{"formula": "ordered MoS₁.₂₅Te₀.₇₅", "sg": "P3m1", "case": "substitutional selenium impurity at the sulfur site (site 1 of 5), substituted fraction x = 1/20", "xc": "LDA", "computed E_LUMO − E_HOMO [eV]": 0.000}
{"formula": "Ni2PtPd3Si3", "sg": "Amm2", "xc": "PET-OMat-S (machine-learned potential)", "polycrystalline transverse sound velocity [km/s]": 2.148, "Debye temperature from elastic constants [K]": 302.2}
{"formula": "1H-AlCaSi (11-20) surface", "case": "slab thickness = 12.6 Å", "xc": "PBEsol", "work function Φ [eV]": 4.17}
{"formula": "TaHfSe₄", "sg": "P-3m1", "case": "substitutional arsenic impurity at the selenium site (next to 3 Hf), substituted fraction x = 1/16", "xc": "PET-OMat-S (machine-learned potential)", "remark": "doubtful: it includes the strain energy of another functional's geometry", "substitution energy E_sub [eV]": 1.89}
{"formula": "ditantalum silicide (101) surface", "sg": "I4/mcm", "case": "slab thickness = 9.8 Å", "xc": "r²SCAN", "work function Φ [eV]": 3.98}
{"formula": "PdIr₂", "sg": "I4/mmm", "case": "substitutional indium impurity at the iridium site, substituted fraction x = 1/18", "xc": "PBE", "substitution energy E_sub [eV]": -0.06}
{"formula": "AlNb₃CN₃", "sg": "Pmm2", "case": "substitutional boron impurity at the carbon site, substituted fraction x = 1/4", "xc": "optB88-vdW", "DOS within ~0.4 eV of E_F [states/eV per atom]": 0.328}
{"formula": "iron monosilicide", "case": "(001) surface slab, thickness of about 9 Å, with substitution of the outermost Fe by Ru", "xc": "r²SCAN+rVV10", "remark": "doubtful", "work function Φ [eV]": 4.39}
{"formula": "PbSiC₂ (11-20) surface", "sg": "P3m1", "case": "slab thickness = 6.8 Å", "xc": "PBE", "VBM depth below vacuum [eV]": 4.82}
{"formula": "ordered W₀.₅Mo₀.₅PCl", "sg": "P3m1", "case": "neutral tungsten vacancy, 24-atom cell, chemical potentials of the pure elements", "xc": "PET-OMat-S (machine-learned potential)", "remark": "doubtful: it includes the strain energy of another functional's geometry", "E_form [eV]": 1.29}
{"formula": "ordered InSe₀.₇₅S₀.₂₅", "sg": "Cm", "xc": "PBE+D3", "remark": "doubtful: it includes the strain energy of another functional's geometry", "formation energy per atom [eV atom⁻¹]": -0.56}
{"formula": "LaSn2Pb", "sg": "P4/mmm", "xc": "MACE-MPA-0 (machine-learned potential)", "isotropic shear modulus μ (Hill approximation) [GPa]": 22.21, "VRH-averaged elastic modulus E [GPa]": 58.47, "largest normal-mode wavenumber at the simulation cell's Brillouin-zone center [cm-1]": 121.4, "mixing enthalpy with respect to Pm-3m LaPb₃ and Pm-3m LaSn₃ [meV per atom]": 9.842, "Poisson's ratio (Voigt–Reuss–Hill average)": 0.316, "aggregate compressional wave velocity V_P [km/s]": 3.129}